When a freestanding (110)-oriented nonpolar Pbcn HfO2 thin film with a thickness of 4 cation layers (indexed on a 4.9 × 5.7 × 5.2 Å cell, bare) is calculated with LDA on r2SCAN+rVV10 geometries (remark: not checked against measurements), the surface energy (mean of both faces) is 1.6 J/m², the energy relative to the bulk monoclinic (P21/c) phase is 680.3 meV per cation, the energy of the crystal that it was cut from relative to the bulk monoclinic (P21/c) phase is 184.9 meV per cation and the magnitude of the difference between its faces' vacuum levels is 0.00 eV.
When an antipolar Pbca ZrO2 (211) slab in vacuum (5 cation layers) (indexed on a 10.1 × 5.3 × 5.1 Å cell, with 4 H2O taken up on each face per 91 Å² cell) is calculated with r2SCAN on r2SCAN+rVV10 geometries (remark: the same calculation in r2SCAN+rVV10 missed its lab check), the surface energy (mean of both faces, relative to the crystal and free H2O at 0 K) is 0.3 J/m² and the energy change from the bare film (per H2O taken up, negative if favorable) is -1.334 eV.
We ran r2SCAN+rVV10 on an M-phase (P21/c) Hf0.5Zr0.5O2 (-111) film with 8 layers of metal ions and vacuum on both sides (Hf and Zr in alternate planes, bare) (remark: not checked against measurements) and found that its surface energy (mean of both faces) is 1.4 J/m², its energy relative to the bulk monoclinic (P21/c) phase is 245.0 meV per cation and its magnitude of the difference between its faces' vacuum levels is 0.03 eV.